crystal & symmetry & case & functional & remark & substitution energy E_sub [eV] \\
\hline
HfTi2N3 & P4/nmm, No. 129 & substitutional O impurity at the N site (next to 6 Ti), substituted fraction x = 1/24 & SevenNet-l3i5 (machine-learned potential) & - & -1.48 \\
NiAs-type TiSe & P6_3/mmc, No. 194 & substitutional Ru impurity at the Ti site, substituted fraction x = 1/18 & HSE06 & - & 2.60 \\
L12 Pt3Ag & Pm-3m & Ir substituting for Pt, 1 in 24 & HSE06 & - & 0.72 \\
Zr5TiN6 & C2/m, No. 12 & substitutional Hf impurity at the Zr site (site 1 of 3), substituted fraction x = 1/15 & r2SCAN+SOC & doubtful: it includes the strain energy of another functional's geometry & 0.06 \\
ZnInGeAs3 & Cm, No. 8 & substitutional Bi impurity at the Zn site, substituted fraction x = 1/6 & MACE-MPA-0 (machine-learned potential) & - & 1.46 \\
α-MoB2 & P6/mmm & Sc substituting for Mo, 1 in 8 & MACE-MPA-0 (machine-learned potential) & - & -2.71 \\
Sn3Si4Ge7 & Imm2, No. 44 & substitutional Al impurity at the Si site (site 4 of 4), substituted fraction x = 1/8 & PET-OMat-S (machine-learned potential) & - & 0.00 \\
TiRhPdGa & I-4m2 & In substituting for Ga, 1 in 8 & rev-vdW-DF2 & doubtful: it includes the strain energy of another functional's geometry & 0.79 \\
GaAl6P3As4 & C2/m & Mg substituting for Al (next to 5 As and 1 P), 1 in 18 & PBEsol & - & -0.18 \\
MgInSiN3 & Cc, No. 9 & substitutional Ge impurity at the Si site, substituted fraction x = 1/8 & rSCAN & doubtful: it includes the strain energy of another functional's geometry & 2.67 \\
ZnIn2SnAs4 & I-42m & Te substituting for As, 1 in 16 & PBEsol & doubtful & 0.29 \\
TiNb2Cu & P4mm, No. 99 & substitutional Mo impurity at the Ti site, substituted fraction x = 1/8 & rVV10 & doubtful: it includes the strain energy of another functional's geometry & 0.34 \\
Hf2TaPt9 & P4/mmm, No. 123 & substitutional Mo impurity at the Hf site, substituted fraction x = 1/4 & MACE-MPA-0 (machine-learned potential) & - & 4.32 \\
HfAuIn & Cmcm, No. 63 & substitutional Zn impurity at the Au site, substituted fraction x = 1/10 & SOGGA11 & doubtful: it includes the strain energy of another functional's geometry & 1.06 \\
Hf3Zn3N & Fd-3m, No. 227 & substitutional S impurity at the N site, substituted fraction x = 1/4 & HSE06 & - & 1.15 \\
Mg2CuInS4 & I-42m, No. 121 & substitutional Bi impurity at the S site, substituted fraction x = 1/16 & PBEsol & doubtful & 3.25 \\
Au2InSn3 & P-6m2 & Sb substituting for Sn (site 4 of 4), 1 in 18 & HSE06 & doubtful: it includes the strain energy of another functional's geometry & 0.17 \\
Mn2Pd4SnSb & R-3m, No. 166 & substitutional Bi impurity at the Sb site, substituted fraction x = 1/4 & PET-OMat-S (machine-learned potential) & - & 0.65 \\
Ag2Bi2O2SSe & P4mm & P substituting for Se, 1 in 4 & rVV10 & doubtful & 1.58 \\
lonsdaleite Ge & - & substitutional Cl, substituted fraction x = 1/36 & LDA & doubtful: it includes the strain energy of another functional's geometry & 1.28 \\
Ba2TaRuO6 & Cmmm, No. 65 & substitutional F impurity at the O site (next to 2 Ru), substituted fraction x = 1/18 & SevenNet-0 (machine-learned potential) & - & -0.73 \\
RhNi3Al4 & P4/mmm & Pt substituting for Rh, 1 in 4 & PBEsol & - & 0.26 \\
RhSi3As2 & P1, No. 1 & substitutional Ir impurity at the Rh site (site 1 of 2), substituted fraction x = 1/6 & r²SCAN & - & -0.07 \\
InGaSe2 & Pmma & Tl substituting for In, 1 in 8 & HSE06+D3(BJ) & doubtful: it includes the strain energy of another functional's geometry & 0.78 \\